DFT-LDA run on SnSi2 in P6_422, no. 181 finished: theoretical band-gap energy = 0.00 eV
DFT (PBEsol) run on In6PBi2Sb3 in Cm, no. 8, uniaxial strain ∥ [001]: +2% finished: theoretical band-gap energy = 0.00 eV